Simulation summary

Within r2SCAN, B2 Ga1 Lu1 O6 (No. 148) is found to have a longitudinal sound velocity vl (polycrystalline) of 7.018 km s⁻¹, a speed of sound (shear waves, polycrystal) of 3.773 km s⁻¹ and a Debye temperature from elastic constants of 583.9 K.